r²SCAN+rVV10 run on SbBSeS3 (space group P1) finished: net magnetization = 0.00 μB per atom
r²SCAN+U run on manganese tetrafluoride (space group Cmce) finished: modulus of elasticity in shear = 22 GPa, Young's modulus E = 54 GPa
r²SCAN+U run on CuSiO3 (space group Pnma) (remark: the magnetic order is undecided) finished: net magnetization = 0.10 μB per atom
r²SCAN run on Ti2Mn2FeSb (space group P-3m1) finished: cell volume per atom = 15.1 Å³ per atom
HSE run on Pb2CuSi2O7Cl (space group P4bm) finished: computed energy gap = 1.36 eV
HSE run on CaCl2F8 (space group P4/mcc) finished: computed direct band gap = 5.43 eV
spin-polarised G0W0 from r²SCAN run on NiPdO3 (space group R-3), start: r²SCAN finished: energy of the lowest unoccupied d state above the CBM (G0W0 from r2SCAN) = 0.00 eV
r²SCAN+rVV10 run on KC12(PF6) (space group P-1), (01-1)-oriented surface (remark: perhaps lowered by a distortion) finished: γ_surf = 2.00 J m⁻²
r²SCAN+rVV10 run on CuSO4·5H2O(011) slab (space group P-1) finished: γ_surf = 0.33 J m⁻²
r²SCAN run on Y7B3 (space group Cmcm) finished: maximum local moment m_max = 0.08 μB, magnetic polarization J = 0.00 T, magnitude of the spin polarization at the Fermi level = 0.00 %, energy by which FM order is favored over the best competing order = -48 meV per magnetic atom
r²SCAN+rVV10 run on ZrAs2O5 (space group C2/c) finished: cell volume per atom = 13.4 Å³ per atom
r²SCAN run on HfFeP (space group P-62m) finished: maximum local moment m_max = 1.99 μB, magnetic polarization J = 0.00 T, magnitude of the spin polarization at the Fermi level = 0.00 %, energy by which FM order is favored over the best competing order = -65 meV per magnetic atom
r²SCAN+rVV10 run on Ni2TeS2 (space group P-6m2) finished: formation energy = -0.30 eV/atom
r²SCAN+rVV10 run on chalcopyrite lithium gallium telluride finished: computed energy gap = 2.02 eV [lab value: band gap = 2.31 eV (chalcopyrite)]
r²SCAN+rVV10 run on SbSiSe4 (space group C2/m) finished: formation energy = -0.24 eV/atom
r²SCAN+U run on ZnSc2CrO6 (space group R3) finished: net magnetization = 0.20 μB per atom
r²SCAN run on ZrNb3C4 (space group R-3m) finished: cell volume per atom = 11.7 Å³ per atom
r²SCAN run on K2HfTiTe4 (space group P2/m), no spin finished: cell volume per atom = 30.5 Å³ per atom
r²SCAN+rVV10 run on arsenic pentafluoride (space group I4/m) finished: density ρ = 3.87 g/cm3, formation energy ΔEcp relative to the most competing phases = 25 meV atom⁻¹, cohesive energy Ec = 3.47 eV/atom
r²SCAN+U run on Y2TiVO6 (space group P2_1/c) finished: modulus of elasticity in shear = 91 GPa, Young's modulus E = 235 GPa
r²SCAN run on CsKCu4F12 (space group I-4m2) finished: formation energy = -2.11 eV/atom
r²SCAN+U run on CdInMoO4 (space group Imma) finished: maximum local moment m_max = 1.80 μB, magnetic polarization J = 0.00 T, energy by which FM order is favored over the best competing order = -45 meV per magnetic atom
r²SCAN run on CuAuGe (space group Pmm2) finished: density ρ = 10.61 g/cm3, formation energy ΔEcp relative to the most competing phases = 103 meV atom⁻¹, cohesive energy Ec = 3.67 eV/atom, Fermi-level density of states = 0.21 per eV per atom
r²SCAN+rVV10 run on Zn4As2Se (space group P42/nmc) finished: cell volume per atom = 20.6 Å³ per atom